First-principles data

With ωB97X-D3(BJ), we obtain for the gas-phase oxidative addition Co(CH2CHCH2)(CO)2 + NH3 → CoH(CH2CHCH2)(NH2)(CO)2 (remark: a species has a lower, rearranged form; the path may end in a higher isomer of the product) a distance in the product between the formerly bonded N and H atoms of 3.48 Å.